First-principles data

compound & space group & method & result \\
\hline
BaCuAs2 & Cmcm & r2SCAN & average partial charge on barium by Bader partitioning 1.31 e; average partial charge on copper by Bader partitioning 0.12 e; average partial charge on arsenic by Bader partitioning -0.71 e \\
RbHgFe$_{2}$I$_{8}$ & P1 & r2SCAN+U+rVV10 & absolute difference between majority- and minority-spin VBM energies 0.09 eV; E$_{CBM}$(opposite spin) − E$_{CBM}$ 1.12 eV \\